Ta3NbC4 (C2/m) | PET-MAD-S 1.6 (machine-learned potential) | E_form -0.7 eV per atom
Al4GeO8 (C2/m) | SevenNet-0 (machine-learned potential) | E_form -2.7 eV per atom